At the r2SCAN meta-GGA level, CaBaZr2O6 (Amm2) shows a calculated smallest direct gap of 4.109 eV.